DFT results

At the DFT (PBE) level, Sn2Mg2STe3 (space group #47) shows a N(E) within ~0.2 eV of EF of 0.105 states/eV per atom. At the SevenNet-0+D3(BJ) (machine-learned potential) level, Ga3As2Sb (space group #156) shows a volume of 25 Å3/atom. According to PET-OMat-S (machine-learned potential), AgNiAu2 (space group #216) (constrained to the Cu2NiAg lattice) (remark: without LO-TO splitting) has an ω_max(Γ) of 261 1/cm. At the DFT (PBEsol) level, Ni3Fe2Mn (space group #47) (ε_biax = -3.6% in the (100) plane, all other strains zero) (remark: doubtful) shows a ΔE vs. the undeformed cell of 46.16 meV/atom.